First-principles data

Calculations on As4S7 [P-1] with r²SCAN+D4 yield a cell volume per atom of 27.5 Å³ per atom.